| Compound | Symmetry | Functional | Result |
|---|---|---|---|
| ZrFe6Ge6 | P6/mmm | r2SCAN+DMFT at 600 K with a fixed double counting | visible light transmittance of a 10 nm metal film (DMFT) 23 %; energy gap of the paramagnetic phase in the DMFT optical-response calculation 0.0 eV; conductivity spectral weight from 0 to 0.5 eV in DMFT, normalised to its band-theory value 73 %; DMFT-calculated linear absorption coefficient for 5000 nm light 27.9 per μm; reflectivity at 5000 nm (DMFT) 83 %; DMFT solar absorptance of a flat surface 46.4 % |
| Mg3ZnS4 | P-43m | HSEsol | calculated E_gap 4.03 eV |